Formula  Method  Remark  Result
F on O's site in amorphous In-Ga-Zn oxide (In:Ga:Zn = 1:3:2)  r2SCAN meta-GGA  a learned potential made the glass; not checked against measurements; a lower hop is often missed; one hop doesn't show how mobile it is; the sites that gave a value needn't be typical  spread (standard deviation) across sites of the lowest one-hop diffusion barrier of F, charge +1 0.47 eV
oxygen vacancy in amorphous mixed In–Hf oxide, metal ratio In:Hf = 5:1  r2SCAN meta-GGA  a learned potential made the glass; not checked against measurements  site-to-site standard deviation of the minimum single-hop vacancy migration barrier, q = +2 0.28 eV
interstitial H in amorphous In-Sb-O with an In/Sb atomic ratio of 5/1  HSE06 hybrid DFT  a learned potential made the glass; not checked against measurements; only 4 of 12 sites gave a value; a larger cell would probably lower r2SCAN's barrier at most sites  σ_sites of the minimum single-hop barrier for H moving from a metal to a hydroxyl, q = -1 0.12 eV
interstitial H in amorphous Ga-Sn-O with an Ga/Sn atomic ratio of 1/1  DD-PBE0  a learned potential made the glass; not checked against measurements; in r2SCAN it would probably ionise first at some sites  standard deviation of the minimum single-jump activation energy across sites (H hopping among metals, charge -1) 0.64 eV
interstitial hydrogen in amorphous SnO2  DD-PBE0  a learned potential made the glass; not checked against measurements; only 6 of 18 sites gave a value; in r2SCAN it would probably ionise first at some sites  standard deviation of the minimum single-jump activation energy across sites (H hopping among metals, charge -1) 0.73 eV
interstitial Cl in amorphous In-Ga-O with an In/Ga atomic ratio of 1/2  HSE06 hybrid DFT  a learned potential made the glass; not checked against measurements; a lower hop is often missed; one hop doesn't show how mobile it is  spread (standard deviation) across sites of the lowest one-hop diffusion barrier of Cl, charge -1 0.54 eV
interstitial F in amorphous In-Ga-Zn oxide (In:Ga:Zn = 1:1:4)  DD-PBE0  a learned potential made the glass; not checked against measurements; a lower hop is often missed; one hop doesn't show how mobile it is  spread (standard deviation) across sites of the lowest one-hop diffusion barrier of F, charge -1 0.32 eV
chlorine interstitial defect in amorphous In-Ga-Zn oxide of metal composition In:Ga:Zn = 2:1:2  HSE06 (relaxed in HSE06)  a learned potential made the glass; not checked against measurements; a lower hop is often missed; one hop doesn't show how mobile it is  spread (standard deviation) across sites of the lowest one-hop diffusion barrier of Cl, charge -1 0.38 eV